First-principles data

With harmonic transition-state theory on r²SCAN+rVV10//rev-vdW-DF2, we obtain for the reaction MoH2(EtCp)2* → MoH2(EtCp)* + (EtCp)* on Mo(110) precovered with 9.1 O per nm² (1.75 nm² cell) (remark: the same calculation in rev-vdW-DF2 missed its lab check on clean surfaces' barriers; may be too fast, as any rise to the separated fragments isn't counted) a log10 of the reaction probability per collision from the gas (300 °C, if the layer doesn't block it) of 0.0.
With harmonic transition-state theory on RPBE//rev-vdW-DF2, we obtain for the reaction Ru(cymene)(chd)* → Ru(cyclo[C(CH(CH3)2)CHCHC(CH2)CHCH])(chd)* + H* on Ru(0001) precovered with 7.5 O per nm² (1.59 nm² cell, chd: 1,3-cyclohexadiene, cymene: p-cymene) (remark: any barrier to entering the layer is left out; may be too fast, as any rise to the separated fragments isn't counted) a log10 of the reaction probability per collision from the gas (300 °C, if the layer doesn't block it) of -18.2.
Calculations on the reaction AlH(CH3)2* → Al(CH3)2* + H* on Al-terminated θ-CuAl2(001) precovered with 6.8 I per nm² (1.46 nm² cell) with harmonic transition-state theory on RPBE//rev-vdW-DF2 (remark: the surface itself rearranges; the layer rearranges into a higher form than its reference, and a lower one may exist; any barrier to entering the layer is left out) yield a log10 of the reaction probability per collision from the gas (300 °C, if the layer doesn't block it) of -10.9.
With harmonic transition-state theory on optB88-vdW//rev-vdW-DF2, we obtain for the reaction Ir(CH2CHCHCH2)(Cp)* → Ir(CH2CHCHCH2)* + (Cp)* on Ir(111) precovered with 1.9 (Cp) per nm² (1.61 nm² cell) (remark: the same calculation in rev-vdW-DF2 missed its lab check on clean surfaces' barriers; the layer has a lower arrangement that the search missed; any barrier to entering the layer is left out; DFT didn't follow the whole path; may be too fast, as any rise to the separated fragments isn't counted) a log10 of the reaction probability per collision from the gas (300 °C, if the layer doesn't block it) of -3.7.
Calculations on Cl transfer to the surface (MoOCl4* → MoOCl3* + Cl*) on the Si-terminated Mo3Si(110) slab with a preadsorbed Mo layer of 17.7 atoms nm⁻² (1.35 nm² cell) with harmonic transition-state theory on RPBE//rev-vdW-DF2 (remark: may be too fast, as any rise to the separated fragments isn't counted) yield a log10 of the reaction probability per collision from the gas (300 °C) of 0.0.
With harmonic transition-state theory on r²SCAN+rVV10//rev-vdW-DF2, we obtain for Cl transfer to the surface (SiHCl3* → SiHCl2* + Cl*) on the Si-terminated TaSi2(10-12) slab with a preadsorbed F layer of 15.7 atoms nm⁻² (1.53 nm² cell) (remark: the same calculation in rev-vdW-DF2 missed its lab check on clean surfaces' barriers; the layer has a lower arrangement that the search missed; the surface itself rearranges; counts from the reactant's rearranged layer; the top may be too high, as its layer is in a higher form than the reactant's; the search may have missed a lower arrangement of the layer; may include a further rebuilding of the surface; further bonds break past the saddle) a log10 of the reaction probability per collision from the gas (300 °C, if the layer doesn't block it) of -27.6.
With harmonic transition-state theory on optB88-vdW//rev-vdW-DF2, we obtain for the reaction Rh(Me-amd)(CO)2* → Rh(CH3NC(CH3)NCH2)(CO)2* + H* on Rh(111) precovered with 5.1 C2H5 per nm² (1.57 nm² cell, Me-amd: N,N'-dimethylacetamidinate) (remark: the same calculation in rev-vdW-DF2 missed its lab check on clean surfaces' barriers; any barrier to entering the layer is left out; may be too fast, as any rise to the separated fragments isn't counted) a log10 of the reaction probability per collision from the gas (300 °C, if the layer doesn't block it) of -4.3.
Calculations on the reaction SiH2I2* → SiH2I* + I* on Co/Si-terminated CoSi(100) precovered with 5.1 I per nm² (1.17 nm² cell) with harmonic transition-state theory on r²SCAN+rVV10//rev-vdW-DF2 (remark: the same calculation in rev-vdW-DF2 missed its lab check on clean surfaces' barriers; the layer rearranges into a higher form than its reference, and a lower one may exist; the search may have missed a lower arrangement of the layer; any barrier to entering the layer is left out; only an estimate, as no saddle converged; the slab's lower magnetic state isn't used) yield a log10 of the reaction probability per collision from the gas (300 °C, if the layer doesn't block it) of -13.0.
Calculations on SiHCl3* dissociation to SiHCl2* + Cl* over Si-precovered, Si-terminated tetragonal WSi2(112) (14.5 adatoms/nm²) (1.24 nm² cell) with harmonic transition-state theory on RPBE//rev-vdW-DF2 (remark: the search may have missed a lower arrangement of the layer; the saddle is mainly another motion than the bond's breaking) yield a log10 of the reaction probability per collision from the gas (300 °C) of -11.6.
Calculations on the reaction HI* → H* + I* on Al-terminated γ-TiAl(110) precovered with 7.3 I per nm² (1.37 nm² cell) with harmonic transition-state theory on rev-vdW-DF2 (remark: this method missed its lab check on clean surfaces' barriers; the layer has a lower arrangement that the search missed; the surface itself rearranges; counts from the reactant's rearranged layer; the search may have missed a lower arrangement of the layer; may include a further rebuilding of the surface) yield a log10 of the reaction probability per collision from the gas (300 °C, if the layer doesn't block it) of -3.2.
Calculations on the elementary reaction Ti(CH3)Cl3* → Ti(CH2)Cl3* + H* on the Si-terminated (111) surface of C54-phase TiSi2 at a preadsorbed I coverage of 5.9 nm⁻² (1.36 nm² cell) with harmonic transition-state theory on optB88-vdW//rev-vdW-DF2 (remark: the same calculation in rev-vdW-DF2 missed its lab check on clean surfaces' barriers; the layer has a lower arrangement that the search missed; the surface itself rearranges; may be too fast, as any rise to the separated fragments isn't counted) yield a log10 of the reaction probability per collision from the gas (300 °C, if the layer doesn't block it) of -15.5.
With harmonic transition-state theory on optB88-vdW//rev-vdW-DF2, we obtain for the reaction NiCp(NO)* → Ni(cyclo[CCHCHCHCH])(NO)* + H* on Ni/Si-terminated NiSi(111) precovered with 4.3 I per nm² (1.16 nm² cell) (remark: the same calculation in rev-vdW-DF2 missed its lab check on clean surfaces' barriers; the barrier may be too high, as the path starts above the reactants' lowest state; the layer rearranges into a higher form than its reference, and a lower one may exist; may be too fast, as any rise to the separated fragments isn't counted) a log10 of the reaction probability per collision from the gas (300 °C, if the layer doesn't block it) of -4.1.